DFT results

HSE06 gives Au4Cs5Br (Immm, No. 71) a theoretical band gap E_g of 2.81 eV. r²SCAN predicts that GaZrSc (Fmmm, No. 69) has a theoretical band gap E_g of 0.00 eV. r²SCAN gives AuRhSr4 (P4/mmm, No. 123) a theoretical band gap E_g of 0.00 eV. HSE06 gives Hg2KF7 (Cmmm, No. 65) a theoretical band gap E_g of 0.00 eV. r2SCAN+rVV10 predicts that PaCu2Li2Te4 (C2/m, No. 12) has a theoretical band gap E_g of 0.38 eV. HSE06 gives Ta10Sr17S42 (P1, No. 1) a theoretical band gap E_g of 2.68 eV. r²SCAN gives BiSnSc4N2 (P-6m2, No. 187) a theoretical band gap E_g of 0.00 eV. HSE06 predicts that Ca6Si2NF (Fm-3m, No. 225) has a theoretical band gap E_g of 0.67 eV. HSE06 predicts that Ni4CuLa5Sr5O20 (P1, No. 1) has a theoretical band gap E_g of 0.58 eV. HSE06 predicts that IrCaF6 (Fm-3m, No. 225) has a theoretical band gap E_g of 1.99 eV. HSE06 predicts that C32H24Cl2Cu2N4O6 (P-1, No. 2) has a theoretical band gap E_g of 3.56 eV. HSE06 predicts that Ba4Mn3CmO12 (C2/m, No. 12) has a theoretical band gap E_g of 1.60 eV.